Task: estimate the DD-PBE0 on HSE06 geometries result for a La substitutional on Zr next to interstitial H in monoclinic ZrO$_{2}$ (charge +1, spin 1/2, about C1 symmetry, nucleus: La with 7 O at 2.29 to 2.45 Å and 1 H at 2.86 Å, part of the defect, 2.35 Å from the atom with the most spin) (remark: a lower, rearranged state exists; the isotropic part lacks core polarization).
Answer: isotropic ¹³⁹La hyperfine coupling a 119 MHz and axial ¹³⁹La hyperfine coupling b (A∥ = a + 2b) 40.6 MHz